Calculated properties

[r²SCAN] amorphous In-Ga-O with In:Ga = 2:1, In atom (bonded to 6 O; 3.08 Å from the defect) at an O vacancy with one H 4.4 Å away (charge +1; as H on metal; the missing O was bonded to 1 In and 2 Ga; the metals nearest to the vacant site are Ga at 2.1 Å, Ga at 2.5 Å, In at 2.7 Å, In at 3.1 Å and Ga at 3.2 Å) (remark: not checked against measurements; a learned potential made the glass; without the cell's charged background, about 0.2 eV higher per unit of positive charge; with the core hole its sign may differ): initial-state In 1s core-level binding energy shift relative to the In average in the defect-free film = 0.18 eV, initial-state chemical shift of the In 1s XPS binding energy from the same atom's defect-free value = 0.05 eV
[r²SCAN-D4//ωB97X-D3(BJ)] reactant-side complex (gas-phase insertion, MoOCl4 + GeH2 → MoO(GeH2Cl)Cl3), 2S+1 = 1 (remark: not checked against measurements): enthalpy relative to the separated reactants at 298 K = -95.5 kJ/mol
[r²SCAN] interstitial H atom near the interface of a SiO2 layer on Si(111), d = 0.8 Å into Si from interface 1, 2-fold Si coordination for q = +1, 1-fold for q = -1 (remark: one site in one model; a metastable level in HSE06; its depth differs with its charge; the same calculation in HSE06 missed its lab check): Et − Ev (0/-1), Si = 0.63 eV
[HISS] F on O's site in amorphous In-Ga-Zn oxide (In:Ga:Zn = 3:1:1), at an O site originally bonded to Ga at 1.87 Å, In at 2.18 Å, In at 2.25 Å, In at 2.30 Å (remark: a learned potential made the glass; not checked against measurements; one site in one model): Fermi level, counted upwards from the conduction band minimum, at which the ion takes two electrons and parts into a neutral O vacancy and a distant ion (charge +1) = 0.41 eV
[GGA-PBEsol] β-Si3N4(0001) with 6.0 NH2 and 6.0 NH per nm², band of the scissor of NH2 bonded to Si (4 modes per cell) at the reacting site after the step N-H* + HfI4 → N-HfI3* + HI, 1.5 nm² cell (remark: such values missed their lab check in r2SCAN+rVV10; the product may have lower forms): harmonic freq. (intensity-weighted avg.) = 1484 1/cm
[G0W0@ωB97X-D3(BJ)//ωB97X-D3(BJ)] gaseous AlMe2(NEtMe), name: (ethylmethylamido)dimethylaluminium (remark: not checked against measurements): electron binding energy of occupied level 14, numbered downward from the highest with degenerate levels taken together = 21.5 eV, electron binding energy of occupied level 15, numbered downward from the highest with degenerate levels taken together = 21.8 eV, electron binding energy of occupied level 16, numbered downward from the highest with degenerate levels taken together = 23.7 eV, electron binding energy of occupied level 17, numbered downward from the highest with degenerate levels taken together = 27.2 eV
[r²SCAN+rVV10] polar o-HfO2 with 6.25% of the cations replaced by Y and 1.56% of the O sites left vacant as compensation, epitaxially strained to the (111) plane of the polar phase at 0% biaxial strain, in its own lowest-energy orientation, single Hf30Y2O63 SQS (remark: not checked against measurements): energy referenced to the polar Pca21 film = 0.0 meV per formula unit
[binary-encounter-Bethe (BEB) theory on G0W0 levels//ωB97X-D3(BJ)] gaseous BMe2(NEtMe), name: (ethylmethylamino)dimethylborane (remark: not checked against measurements): total ionisation cross section σ_ion for 10 eV electrons = 0.112 Å², total ionisation cross section σ_ion for 12 eV electrons = 0.527 Å², total ionisation cross section σ_ion for 15 eV electrons = 2.31 Å², total ionisation cross section σ_ion for 20 eV electrons = 6.87 Å², total ionisation cross section σ_ion for 30 eV electrons = 13.5 Å², total ionisation cross section σ_ion for 50 eV electrons = 18.8 Å²
[harmonic transition-state theory on RPBE//rev-vdW-DF2] the reaction IrCl3* → IrCl2* + Cl* on Ir(111) precovered with 7.8 CH3 per nm², 1.03 nm² cell (remark: may be too fast, as any rise to the separated fragments isn't counted; the reactant is unbound in this method, so this means little): log10(kf/s⁻¹) at 200 °C = 7.6, log10(kf/s⁻¹) at 300 °C = 8.5, log10(kf/s⁻¹) at 400 °C = 9.2
[r²SCAN on HSE06 geometries] alpha-quartz SiO2, Li interstitial complexed with a Ge atom occupying a Si lattice site, charge 0, spin 1/2, about C1 symmetry, nucleus: O with 1 Si at 1.60 Å and 1 Ge at 1.81 Å, 1.81 Å from the atom with the most spin (remark: this charge is never the stable one; in a test radical the isotropic part was over 25% off the all-electron value): isotropic ¹⁷O hyperfine constant A_iso = -129 MHz, anisotropic part b of the ¹⁷O hyperfine interaction (A∥ = a_iso + 2b) = -28.7 MHz
[HSE] Te on Si's site near the interface of pseudomorphic Si0.75Ge0.25 on Si(001), Si0.75Ge0.25 side of interface 1, depth 2.1 Å, 4 Si first neighbours (remark: one site in one model; includes a wider rearrangement of the stack; this method missed its lab check): Et − Ev (+1/0), Si = 1.00 eV, depth of the (+1/0) transition level below the Si conduction band edge = 0.13 eV
[HSE06-D3//r²SCAN+rVV10] NH2 adsorbed on As-S dimer-terminated GaAs(100)-(2×2), molecularly adsorbed at 0.78 per nm² (remark: not checked against measurements; a bond of the surface opens): adsorbate binding energy Eb (more negative = stronger binding) = -1.80 eV
[optB88-vdW//rev-vdW-DF2] Cl loss from adsorbed IrCl(CO)3 to give Ir(CO)3* and Cl* on the Al/Ir termination of IrAl(110) after preadsorption of 7.8 H atoms nm⁻², supercell area of 1.02 nm² (remark: the same calculation in rev-vdW-DF2 missed its lab check on clean surfaces' barriers): transition-state energy relative to the gas-phase reactant = -2.64 eV
[r²SCAN] amorphous In-Ga oxide (In:Ga = 1:1), Ga atom (bonded to 4 O; 2.78 Å from the defect) at interstitial H (charge +1; as a hydroxyl; nearest metals In at 2.5 Å, In at 2.6 Å, In at 2.7 Å, Ga at 2.8 Å and Ga at 2.8 Å) (remark: not checked against measurements; a learned potential made the glass; includes a lasting rearrangement of the glass; without the cell's charged background, about 0.2 eV higher per unit of positive charge; with the core hole its sign may differ): initial-state Ga 1s core-level binding energy shift relative to the Ga average in the defect-free film = -0.12 eV, initial-state chemical shift of the Ga 1s XPS binding energy from the same atom's defect-free value = -0.04 eV
[r²SCAN+rVV10] wurtzite AlN with Mg and Zr substituting for 25% and 25% of all cations, respectively, and confined to every second (0001) plane, Al24Mg12Zr12N48 supercell, cell shape and volume relaxed to zero stress: effective coordination number around N = 3.8, mean bond length around N = 1.982 Å
[RPBE on rescaled r²SCAN geometries] Ru in P6_3/mmc, Cu_Ru + O_i defect complex, 96 atoms in the defect-free supercell (remark: not checked against measurements; the interaction reaches far, so further shells and periodic images may matter; only an order of magnitude, with no vibrational entropy): equilibrium log₁₀[c_pair/(c1 c2)] in dilute solution at 100 °C (c1 and c2 for unpaired atoms, all concentrations per host atom) = 6.0, equilibrium log₁₀[c_pair/(c1 c2)] in dilute solution at 400 °C (c1 and c2 for unpaired atoms, all concentrations per host atom) = 3.4